DFT results

- an SnS-type monolayer of GeSe, at -2% biaxial strain, relaxed from a polar start: HSE06 on r²SCAN+rVV10 geometries (remark: not checked against measurements) calculated bandgap 1.5 eV
- wurtzite Al₀.₇₅Sc₀.₂₅N doped with Mg on 12.5% of cation sites and charge-compensated by vacancies on 4.17% of the N sites, no applied stress, one SQS realization with cell contents Al₃₀Sc₁₂Mg₆N₄₆: HSE06 on r²SCAN+rVV10 geometries (remark: this method missed its lab check) calculated bandgap (counting any defect levels) 2.4 eV
- GaN with 25% cation-site Sc doping in the layered-hexagonal (h-BN-type) phase, layers held planar, Ga₃₆Sc₁₂N₄₈ SQS supercell, one configuration, coherent with wurtzite (0001) at 0% biaxial strain: HSE06 on r²SCAN+rVV10 geometries (remark: this method missed its lab check) calculated bandgap (counting any defect levels) 3.2 eV
- polar Pca2₁ Hf₀.₅Zr₀.₅O₂ containing Ca on 3.12% of cation sites together with compensating O-site vacancies on 1.56% of O sites, (111) film, -2% epitaxial strain, one Zr₁₆Hf₁₅CaO₆₃ SQS supercell: LDA (remark: not checked against measurements) calculated bandgap (counting any defect levels) 3.6 eV
- monoclinic (P21/c) Hf₀.₅Zr₀.₅O₂ with La on 6.25% and Al on 6.25% of cation sites and compensating vacancies on 3.12% of O sites, no applied stress, one SQS realization with cell contents Hf₁₄Zr₁₄La₂Al₂O₆₂: LDA (remark: not checked against measurements) calculated bandgap (counting any defect levels) 3.8 eV
- perovskite SrTiO3 with 4 Ca for Sr in 8 formula units, one quasi-random cell, (001) film at -1% biaxial strain, space group Pm: HSE06 on r²SCAN+rVV10 geometries (remark: not checked against measurements; for one orientation of the dopants) calculated bandgap 3.7 eV
- layered hexagonal (held flat) AlN with Li on 4.17% of the cation sites and Ti on 8.33% of the cation sites, stress-free, one quasi-random Al42Ti4Li2N48 cell: r²SCAN+rVV10 (remark: the same calculation in HSE06 missed its lab check) calculated bandgap (counting any defect levels) 1.8 eV
- cation-codoped polar orthorhombic Hf₀.₅Zr₀.₅O₂ containing Ga (3.12% of cation sites) and Ta (3.12% of cation sites), stress-free, one Hf₁₅Zr₁₅GaTaO₆₄ SQS, most favourable unconstrained ferroelectric reversal path identified in a cell of 32 f.u.: HSE06 on r²SCAN+rVV10 geometries calculated bandgap (at the transition state) 5.6 eV
- charge-compensated Ba-doped tetragonal Hf₀.₅Zr₀.₅O₂ (P42/nmc) with Ba on 6.25% of cation sites and vacancies on 3.12% of O sites, epitaxially strained to the (001) plane of the polar phase at -2% biaxial strain, in its own lowest-energy orientation, single Hf₁₅Zr₁₅Ba₂O₆₂ SQS: r²SCAN+rVV10 (remark: not checked against measurements; the tetragonal cell is distorted, and is tetragonal only on average) calculated bandgap (counting any defect levels) 4.3 eV
- polar Pca2₁ HfO₂ containing Mg on 3.12% of cation sites together with compensating O-site vacancies on 1.56% of O sites, (001) film, +2% epitaxial strain, one Hf₃₁MgO₆₃ SQS supercell: r²SCAN+rVV10 (remark: not checked against measurements) calculated bandgap (counting any defect levels) 4.2 eV
- Nb,N-codoped polar orthorhombic HfO₂ (Pca2₁) with Nb on 3.12% of cation sites and N on 1.56% of anion sites, no applied stress, one SQS realization with cell contents Hf₃₁NbO₆₃N: HSE06 (remark: not checked against measurements) calculated bandgap (counting any defect levels) 4.7 eV
- TiO₂:Ge (rutile, 1 Ge_Ti in 8 f.u.), P1̄ film, (101) orientation, epitaxially clamped to RuO₂: HSE06 on r²SCAN+rVV10 geometries (remark: not checked against measurements) calculated bandgap 3.5 eV